Computed values

DFT-HSE06 run on RuIr3Co3 (P63/m), neutral vacant ruthenium site (Va_Ru), 28-atom supercell, elemental reference states (remark: doubtful: it includes the strain energy of another functional's geometry) finished: formation enthalpy = 0.84 eV
DFT-HSE06 run on Ta2W4CN5 (P3m1), neutral vacant carbon site (Va_C), 48-atom supercell, elemental reference states (remark: doubtful: it includes the strain energy of another functional's geometry) finished: formation enthalpy = 1.48 eV
HSE06+D3(BJ) run on ordered GaSe0.75S0.25 (Pmn21), neutral selenium antisite on the sulfur site (Se_S), 32-atom supercell, elemental reference states (remark: doubtful: it includes the strain energy of another functional's geometry) finished: formation enthalpy = 0.24 eV
r2SCAN+D3(BJ) run on VMoIr6 (P-6m2), neutral vanadium antisite on the iridium site (site 2 of 2), 24-atom supercell, elemental reference states finished: formation enthalpy = -0.05 eV
TM run on Ca2Cu4ZnGe3 (P-4m2), neutral interstitial carbon (C_i), 30-atom supercell, elemental reference states (remark: doubtful: it includes the strain energy of another functional's geometry) finished: formation enthalpy = 2.89 eV
MS0 run on SrLaPSe (R3m), neutral strontium antisite on the lanthanum site (Sr_La), 28-atom supercell, elemental reference states (remark: doubtful: it includes the strain energy of another functional's geometry) finished: formation enthalpy = 1.93 eV
DFT-PBEsol run on Pb6SSe4Te (P1), neutral sulfur antisite on the lead site (S_Pb) (next to 6 Se), 36-atom supercell, elemental reference states (remark: doubtful: it relaxed to a cell whose proportions differ from the given one's by over 8%) finished: formation enthalpy = 2.75 eV
WC run on BaYF5 (P4/mmm), neutral vacant yttrium site (Va_Y), 28-atom supercell, elemental reference states (remark: doubtful: it includes the strain energy of another functional's geometry) finished: formation enthalpy = 19.05 eV
DFT-r2SCAN run on TaNb5As2P4 (Cm), neutral vacant arsenic site (Va_As) (site 1 of 2), 36-atom supercell, elemental reference states finished: formation enthalpy = 3.99 eV
DFT-r2SCAN run on Cs2IrPdO6 (P-3m1), neutral vacant oxygen site (Va_O), 30-atom supercell, elemental reference states (remark: not the ground state) finished: formation enthalpy = 1.70 eV
DFT-HSE06 run on Sc3Ir2CoSn3 (P-62m), neutral vacant tin site (Va_Sn), 27-atom supercell, elemental reference states (remark: doubtful: it includes the strain energy of another functional's geometry) finished: formation enthalpy = 2.89 eV
r2SCAN+rVV10 run on V2MoCo (Fm-3m), neutral vacant molybdenum site (Va_Mo), 32-atom supercell, elemental reference states finished: formation enthalpy = 2.08 eV
DFT-r2SCAN run on MnCr2Se4 (P-1), neutral vacant manganese site (Va_Mn), 28-atom supercell, elemental reference states (remark: doubtful: it includes the strain energy of another functional's geometry) finished: formation enthalpy = 1.52 eV
AM05 run on HfRhSn (P-62c), neutral vacant tin site (Va_Sn), 36-atom supercell, elemental reference states (remark: doubtful: it includes the strain energy of another functional's geometry) finished: formation enthalpy = 3.31 eV
DFT (LDA) run on Ca3IrSn3 (P-1), neutral N interstitial, 28-atom cell, from the pure elements (remark: doubtful: it includes the strain energy of another functional's geometry) finished: formation enthalpy = -0.66 eV
BEEF-vdW run on ScNi2Si (P63/mmc), neutral vacant nickel site (Va_Ni), 32-atom supercell, elemental reference states (remark: doubtful: it includes the strain energy of another functional's geometry) finished: formation enthalpy = 1.48 eV
DFT-PBEsol run on Yb2O2S (P-3m1), neutral Yb vacancy, 30-atom cell, from the pure elements finished: formation enthalpy = 9.83 eV
r2SCAN+SOC run on Zr6PtIn (Pm-3), neutral vacant platinum site (Va_Pt), 32-atom supercell, elemental reference states (remark: doubtful: it includes the strain energy of another functional's geometry) finished: formation enthalpy = 5.07 eV
DFT-PBEsol run on CaMg3O4 (Pmmm), neutral vacant oxygen site (Va_O) (site 2 of 3), 32-atom supercell, elemental reference states finished: formation enthalpy = 6.55 eV
SevenNet-0 (machine-learned potential) run on MgTe (R-3m), neutral interstitial helium (He_i), in the magnesium-rich limit, using a cell of 28 atoms (remark: doubtful: it includes the strain energy of another functional's geometry) finished: formation enthalpy = -0.31 eV
rev-vdW-DF2 run on Ba2Ga3Sn5 (P-4m2), neutral vacant barium site (Va_Ba), 30-atom supercell, elemental reference states (remark: doubtful: it includes the strain energy of another functional's geometry) finished: formation enthalpy = 2.47 eV
DFT-PBEsol run on MgZn5SSe5 (Pm), neutral vacant zinc site (Va_Zn) (site 1 of 5), 24-atom supercell, elemental reference states finished: formation enthalpy = 3.33 eV
PET-OMat-S (machine-learned potential) run on HfZr3S4Se4 (P3m1), neutral Se vacancy (next to 1 Hf and 2 Zr), 36-atom cell, from the pure elements (remark: doubtful: it includes the strain energy of another functional's geometry) finished: formation enthalpy = 2.12 eV
DFT-PBEsol run on Pd2O3 (Cmmm), neutral native palladium interstitial (Pd_i), in the palladium-rich limit, using a cell of 30 atoms (remark: doubtful: two programs disagree under PBEsol) finished: formation enthalpy = 2.76 eV
r2SCAN+rVV10 run on MoBr4 (C2/m), neutral vacant bromine site (Va_Br) (site 2 of 3), in the molybdenum-rich limit, using a cell of 30 atoms finished: formation enthalpy = 1.14 eV
DFT-r2SCAN run on Ti2W2C3 (R3m), neutral vacant carbon site (Va_C) (next to 6 Ti), 28-atom supercell, elemental reference states finished: formation enthalpy = 1.83 eV
OFR2 run on Ca3HfPd4 (P4/mmm), neutral C interstitial, 32-atom cell, from the pure elements (remark: doubtful: it includes the strain energy of another functional's geometry) finished: formation enthalpy = 0.04 eV
DFT-PBEsol run on Ba3Hf2ZrO9 (P-3m1), neutral vacant barium site (Va_Ba) (site 1 of 2), 45-atom supercell, elemental reference states finished: formation enthalpy = 8.71 eV
mBEEF run on NaAsS2 (Cc), neutral vacant sodium site (Va_Na), 32-atom supercell, elemental reference states (remark: doubtful: it includes the strain energy of another functional's geometry) finished: formation enthalpy = 3.74 eV
PET-OMat-S (machine-learned potential) run on Rb2PtBr2I4 (I4/mmm), neutral native rubidium interstitial (Rb_i), 36-atom supercell, elemental reference states finished: formation enthalpy = -0.90 eV
SevenNet-0 (machine-learned potential) run on CoNi2AgAl4 (P4/mmm), neutral nickel antisite on the silver site (Ni_Ag), 32-atom supercell, elemental reference states finished: formation enthalpy = -1.00 eV
DFT-HSE06 run on Ba2OFAt (C2/m), neutral vacant fluorine site (Va_F), 30-atom supercell, elemental reference states (remark: doubtful: it includes the strain energy of another functional's geometry) finished: formation enthalpy = 6.31 eV